| Compound | Space group | Case | Theory | Result |
|---|---|---|---|---|
| RuP3O9 | P21/c, No. 14 | - | r2SCAN | 300 K effective density of valence-band states NV 3e+20 cm^-3; energy separation to the next valence band of the same spin 0.00 eV; absolute VBM↑–VBM↓ separation 0.37 eV |
| Pd3YBa2Sb4 | P-4m2, No. 115 | 121Sb nuclear gamma resonance (NGR) spectrum | r2SCAN+rVV10 | site-averaged isomer shift δIS (rel. to InSb) 0.44 mm/s |